Computed values

[r2SCAN+rVV10//rev-vdW-DF2] Si2H6 adsorbed on Mo(110) with an Cl precoverage of 8.9 nm⁻², 1.12 nm² surface supercell (remark: a rough estimate, and no saddle): E_pen through the adlayer (relative to the gas phase) = 0.30 eV